First-principles data

1. BuNH2 adsorbed on bare Ru(0001), coverage 0.99 per nm², intact: vdW-DF2 min. d(N–Ru), adsorbate N to surface Ru 2.32 Å